Simulation summary

MoNi3 (Pm-3n), neutral V_{Mo} center, nickel-rich, 32 atoms/cell
functional: rev-vdW-DF2
remark: doubtful: it includes the strain energy of another functional's geometry
formation enthalpy: 2.43 eV

CuO3Si (P21/m), Co_{Cu} center, substitution level 1/6
functional: PBEsol+DMFT
remark: not the ground state
largest screened d-shell local moment in the paramagnetic phase: 2.870 μ_B
max. instantaneous d moment: 2.896 μ_B

Y4TaN5 (I4), As substituting for N (6-fold site), 1 in 20
functional: HSE06
ΔE_sub: 3.08 eV

Ba2SrZn, (110)-oriented slab, roughly 8 Å in thickness, outermost Ba sites occupied by Rb
functional: GGA-PBEsol
workfunction: 2.20 eV

Ca2O7Ta2 (Fd-3m), Ag_{Ca} center, substitution level 1/8
functional: r²SCAN
net spin magnetic moment per cell: 1 μ_B
max. atomic spin moment ms: 0.405 μ_B

CrH6K2Na(110) surface (Fm-3m), 8.5 Å thick film
functional: r²SCAN
geometric slab thickness excluding atomic radii: 7.996 Å
shortest interatomic distance: 1.697 Å

Ca2Cu3Ge (P63/mmc), (10-10) surface, 4.6 Å film
functional: r²SCAN
γ_surf: 0.85 J m-2

HgSTe2Zn2 (P3m1), neutral V_{Te} center (next to 3 Hg and 1 Zn), 24-atom supercell
functional: GGA-PBEsol
theoretical gap between the highest occupied and lowest unoccupied levels: 0.153 eV

P4Ru6Sc (P-6m2), neutral V_{P} center (9-fold site), 33-atom host supercell, chemical potentials taken from the elemental phases
functional: rMS-RPBEl
remark: doubtful: it includes the strain energy of another functional's geometry
formation enthalpy: 5.05 eV

σ-Ni2P2O7 (P21/c)
functional: LDA
remark: not the ground state
max. atomic spin moment ms: 1.609 μ_B

Sr3ScTi2O9 (P-3m1), La substituting for Sr (site 2 of 2), 1 in 6
functional: BEEF-vdW
ΔE_sub: -2.95 eV

La9MgSn2 (P4/mmm), neutral La_{i} center, 24-atom host supercell, chemical potentials taken from the elemental phases
functional: SevenNet-0 (machine-learned potential)
formation enthalpy: 2.53 eV

Ge2Sn(100) surface (I-4m2), slab thickness 8.4 Å, H-passivated
functional: HSE06
theoretical VBM–CBM gap: 1.03 eV

As7In8Sb (I-42m), Cd_{In} center (next to 3 As and 1 Sb), substitution level 1/16
functional: r²SCAN
cell parameter a: 6.142 Å
cell length c: 24.78 Å
doped-site bond distance d_avg, averaged over the 4 nearest neighbours: 2.679 Å
per-atom volume change ΔV/V0: -0.254 %

At2Pb (R-3m), 2D sheet, 1 layer thick
functional: LAK
orientationally averaged effective hole mass (harmonic average): 0.961 m0

MoP2 (Cmc21), Au_{Mo} center, substitution level 1/12
functional: OFR2
density of states within about 0.4 eV of the Fermi energy: 0.237 states/eV per atom

Cl4Cs2I2Nb (I4/mmm)
functional: LDA
density of states within about 0.4 eV of the Fermi energy: 0.810 states/eV per atom

Mn5Nb4V(110) surface (P4/mmm), 4.2 Å thick film
functional: r2SCAN+rVV10
remark: doubtful
workfunction: 4.44 eV

BiCuMnSe3 (P21/m)
functional: HSE06
remark: not the ground state
max. atomic spin moment ms: 4.544 μ_B

LaNPRh (P4/nmm)
functional: PBEsol+DMFT
largest screened d-shell local moment in the paramagnetic phase: 0.067 μ_B
max. instantaneous d moment: 1.187 μ_B
quasiparticle mass enhancement factor m*/mb: 1.061

Sc2In2GaN5 (R-3m), neutral Ga-on-Sc antisite, 30-atom cell
functional: HSE06
theoretical largest Eg near the Fermi energy: 2.701 eV
theoretical gap between the highest occupied and lowest unoccupied levels: 2.701 eV

TiNb3C2N2 (I4/mmm), (100) surface, 8.8 Å film
functional: HSE06
theoretical VBM–CBM gap: 0.00 eV

tetragonal SrHfO3 (I4/mcm)
functional: optB86b-vdW
theoretical largest Eg near the Fermi energy: 4.119 eV
theoretical gap between the highest occupied and lowest unoccupied levels: 4.119 eV
expt.: SrHfO3 (cubic perovskite, Pm-3m): band gap 6.1 eV

A15 Nb3Pt (Pm-3n), Ge_{Nb} center, substitution level 1/24
functional: HSE06
density of states within about 0.4 eV of the Fermi energy: 0.710 states/eV per atom